Simulation summary

LiV2O6H in P2/c, no. 13 was studied in r²SCAN+rVV10, where its magnetic moment equals 0.00 μB/atom.
Within HSE06, Sm4O4S3 in Amm2 (remark: 4f levels left out) is found to have a calculated band gap of 3.19 eV.
Within r2SCAN, LiMoAlSi in I-4m2, no. 119 is found to have a magnetic moment of 0.00 μB/atom.
Within PBEsol, BaCd2In2 in I4/mmm, no. 139 (wavelength: 300, thickness: 10) is found to have a minimum ħω_p over polarizations of 4.59 eV, a reflectance at 300 nm of 69 %, a plasmonic FOM (−Re ε/Im ε) at 300 nm of 1.34, a lightness in CIE L*a*b* colour space of 79, an a* of 2 and a b* of -5.
Within at 0 K, the Pockels tensor, rock-salt LiBr in Fm-3m is found to have a max. clamped EO coefficient r_ij of 0.00 pm/V, a clamped n³r/ε in the optimal direction (ε parallel to the applied field) of 0.00 pm/V and a maximum clamped electro-optic figure of merit n³r of 0.00 pm/V.
Au4Tl3 in R-3m, no. 166 was studied in PBEsol, Reuss's bound at 300 K, where its B_R (300 K, PBEsol) equals 68 GPa.
Within HSE06, K2TiWO6 in Fm-3m, no. 225 is found to have a calculated band gap of 2.58 eV.
Within r2SCAN, KNb3S6 in P-3m1, no. 164 is found to have a highest Drude plasma frequency along any direction of 2.58 eV, an a-axis plasma energy ħω_p of 2.58 eV, a b-axis plasma energy ħω_p of 2.58 eV, an RMS Fermi velocity v_F,rms of 3.34 10⁵ m/s, a resistivity scaling figure of merit ρ_0 × λ of 42.7 10⁻¹⁶ Ω m² and a product of bulk resistivity and mean free path along the most favourable axis of 28.6 10⁻¹⁶ Ω m².
Within r2SCAN, KNaZn2P2 in Pmma, no. 51 is found to have an ε_s of 13.0.
LiYbAlF6 in P-31c, no. 163 was studied in Boltzmann equation in r²SCAN, where its directionally averaged lattice thermal conductivity κ_L at room temperature from the r2SCAN phonon BTE equals 2.71 W/mK.
KCrSe2 in R-3m, no. 166 was studied in r2SCAN, where its ΔH_f equals -1.13 eV per atom.
LiI3 in P4_2/m, no. 84 was studied in r²SCAN+D4, where its minimum energy spacing between the highest and second-highest valence bands near the band edge equals 0.37 eV, its m_h* along the lightest direction equals 0.93 m0, its effective hole mass m_h* along the direction of largest mass equals 2.20 m0, its vertical energy spacing from the valence band edge to the next band below equals 0.76 eV and its limited DOS effective mass of electrons equals 2.68 m0.
Within r2SCAN, lithium calcium germanate in I-42m, no. 121 is found to have a high-frequency dielectric constant of 3.13, a frequency of the lowest Γ-point optical mode of 184 cm⁻¹, a max. Gamma-point phonon frequency (incl. LO/TO splitting) of 811 cm⁻¹, a wavenumber of the lowest infrared-active vibration of 184 cm⁻¹ and a birefringence in the static limit of 0.62.
Within HSE06, KBiTi2O6 in R3, no. 146 is found to have an average volume per atom of 14.9 Å³/atom.
Within r²SCAN+rVV10, from the optical spectrum, Cs3In4Bi4 in I4/mmm, no. 139 (wavelength: 633, thickness: 10) is found to have an intraband plasma frequency of 3.56 eV.
MgPd2In2 in P-3m1, no. 164 was studied in r2SCAN, where its magnetic moment equals 0.00 μB/atom.